DFT results

## SnF₄ (001), top Sn atom (originally bonded to 6 F) carrying 3 dmae (the surface has 3 F fewer; dmae = 2-dimethylaminoethoxide), A = 1.65 nm² per surface cell
r2SCAN+rVV10 results
remark: a state may be metastable; crowded by its periodic images
atomic charge of Sn from Bader analysis: 2.68 e
total Bader charge on the ligands: -1.12 e
displacement of the Sn atom toward the vacuum: 0.49 Å
shortest Sn-surface bond distance, d_min: 2.15 Å
number of surface atoms still bonded to the Sn atom: 3

## Sn on Ge's site in free-standing monolayer GeS (puckered)
HSE06 hybrid DFT results
remark: such sites, shapes and spins missed their lab check
Bader charge on Sn (q = -1): 0.87 e